{"compound": "WMoSe2Te2", "space_group": "P3m1", "method": "PBE+D3(BJ)", "effective mass of electrons [mₑ]": 0.46}
{"compound": "HfPbO4", "space_group": "P-4m2", "method": "DFT (PBE)", "remark": "doubtful", "static εr": 59.7}